{"formula": "Ag3In2Ni3", "sg": "Pm", "xc": "DFT-PBEsol", "mean In-site bond distance (CN = 11) [Å]": 2.760}